freestanding nanosheet of polar Pmn2_1-phase HfO2 with (011) faces and 2 cation layers, bare slab, face polarity assigned from the unrelaxed cut, indices in the 3.4 × 5.1 × 3.8 Å basis | r2SCAN+rVV10 (remark: not checked against measurements; the film left that phase as it relaxed, and what it became depends on the search; the k-mesh can miss a band edge) | ionization potential E_vac − E_VBM at the positively polarized surface: 6.78 eV | ionisation potential at the negatively polarised face: 6.78 eV | depth of the conduction band minimum below the vacuum level of the positive polar face: 2.31 eV | EA (negative polar face): 2.31 eV | computed VBM–CBM gap (counting any surface states): 4.5 eV
t-Hf0.5Zr0.5O2 (001) slab in vacuum (P42/nmc, 12 cation layers), orientation given in the axes of a 3.6 × 3.6 × 5.2 Å cell, Hf planes alternating with Zr planes, both faces clean | one-shot HSE06 on r2SCAN+rVV10 orbitals and geometries (remark: this method missed its lab check; the k-mesh can miss a band edge) | average bulk-referenced IP of the two surfaces: 9.01 eV
vacuum-separated ZrO2 (-111) slab containing 5 cation layers and constructed from the monoclinic structure (space group P21/c), NH3 uptake: 3 per 44 Å² per face | r2SCAN+rVV10 (remark: the same calculation in HSE06 missed its lab check; sensitive to the arrangement of H; the k-mesh can miss a band edge) | average bulk-referenced IP of the two surfaces: 4.62 eV
freestanding anatase-phase (I41/amd) TiO2 nanosheet with (101) faces and 4 cation layers, under -2% biaxial strain, clean surfaces | HSE06 on r2SCAN+rVV10 geometries (remark: this method missed its lab check; the k-mesh can miss a band edge) | average bulk-referenced IP of the two surfaces: 8.38 eV
(0001) slab in vacuum with 2 cation layers cleaved from bulk wurtzite GaN (space group P6_3mc), adsorption of OH⁻ at the positive polar face and H⁺ at the opposite face, each at an areal density of 3 per 35 Å², 2×2 cell | HSE06 on r2SCAN+rVV10 geometries (remark: this method missed its lab check; sensitive to the arrangement of H; the k-mesh can miss a band edge) | ionisation energy from the bulk band edge (polarisation's positive face): 7.38 eV | E_vac − E_VBM(bulk) at the negative polar surface: 4.96 eV